compound; symmetry; case; lab value; functional; result
alpha-Cu(IO₃)₂; -; -; Cu(IO3)2 (phase not stated): formation enthalpy = -389.5 kJ/mol (298 K); r2SCAN+U; ΔEf -0.49 eV/atom
Ta2CoB2; Immm; -; -; PBEsol+DMFT at 600 K with a fixed double counting; magnetic-ion contribution to the states at the poorer edge of the DMFT gap (0 if there is no gap or a wide band sets it) 0.00 %
anti-Ruddlesden-Popper Sr4Sb2O; I4/mmm; (001) surface; -; r2SCAN+rVV10; specific surface energy 0.52 J/m^2
Cu₂HgSnTe₃Se; Cm, #8; -; -; DFT (r2SCAN); cell volume per atom 28.8 Å³/atom